Calculated properties

With TASK, we obtain for Zn in place of Si near the interface of amorphous SiO2 atop amorphous InGaZnO4 in model 2 (1.6 Å deep in the a-SiO2 layer measured from interface 2, bonded to 4 O) (remark: one site in one model; includes a wider rearrangement of the stack; involves a charge at which the stack's own anions bond to each other; not converged with the cell's size; the same calculation in HSE06 missed its lab check) a (+1/-2) charge transition level above the a-InGaZnO4 VBM of 0.32 eV.